Q: What does HSE give for the (001) surface plane of NiVO<sub>3</sub> (P-1) (Ni termination above 3 O, from the bulk band edges)?
A: The CBM depth below vacuum is 2.69 eV.

Q: What does r2SCAN+rVV10 give for the (010) surface plane of Bi<sub>2</sub>AlSe<sub>2</sub>BrCl<sub>4</sub> (P-1) (half a layer of Br termination above Cl, from the bulk band edges)?
A: The CBM depth below vacuum is 4.97 eV.

Task: estimate the HSE result for the (130) surface plane of ordered PbZr<sub>0.2</sub>Ti<sub>0.8</sub>O<sub>3</sub> (Cmm2) (O termination above TiO, from the bulk band edges).
Answer: CBM depth below vacuum 2.70 eV

Q: What does r²SCAN give for the (001) surface plane of Ca<sub>5</sub>Ge<sub>3</sub>O<sub>11</sub> (P-1) (half a layer of Ca termination above O, from the bulk band edges)?
A: The CBM depth below vacuum is -0.09 eV.

Task: estimate the r2SCAN+rVV10 result for the (110) surface plane of CdIn<sub>2</sub>GeAs<sub>4</sub> (I-42m) (As termination above 2 In, from the bulk band edges).
Answer: CBM depth below vacuum 4.85 eV

Task: estimate the r²SCAN result for the (110) surface plane of ordered CuGa<sub>0.5</sub>Al<sub>0.5</sub>SeS (C2) (Cu termination above S, Cu, Se and Ga, from the bulk band edges).
Answer: CBM depth below vacuum 3.95 eV

Task: estimate the HSE result for the (100) surface plane of orthorhombic antiperovskite Ca<sub>3</sub>GeO (Pnma) (Ca termination above CaGeO, from the bulk band edges) (remark: The ionisation energy lies outside the usual range, so it may be wrong).
Answer: CBM depth below vacuum 1.15 eV

Task: estimate the r²SCAN result for the (01-11) surface plane of ordered Cs<sub>1.5</sub>Na<sub>0.5</sub>MoO<sub>4</sub> (P-3m1) (half a layer of Cs termination above O, from the bulk band edges).
Answer: CBM depth below vacuum 0.57 eV

Task: estimate the r²SCAN result for the (10-10) surface plane of langasite-type Ba<sub>3</sub>Zn<sub>3</sub>(TeO<sub>6</sub>)(PO<sub>4</sub>)<sub>2</sub> (O termination above Ba, from the bulk band edges).
Answer: CBM depth below vacuum 1.92 eV

Task: estimate the HSE result for the (110) surface of CaNb2O4 (Pbcm) (ending in 2 Nb over 4 O and Ca, from the bulk band edges).
Answer: CBM depth below vacuum 1.84 eV

Task: estimate the r²SCAN result for the (10-12) surface plane of hexagonal BaTiO<sub>3</sub> (2 O termination above Ba<sub>3</sub>O<sub>3</sub> (out of Ba<sub>4</sub>O<sub>4</sub>), Ti and O, from the bulk band edges).
Answer: CBM depth below vacuum 2.75 eV
Experimentally, BaTiO3 (P4mm) has an electron affinity of 3.82 eV.

Q: What does HSE give for the (110) surface plane of AgMg<sub>2</sub>AlS<sub>4</sub> (I-42m) (AgAlS<sub>2</sub> termination above S, from the bulk band edges)?
A: The CBM depth below vacuum is 3.41 eV.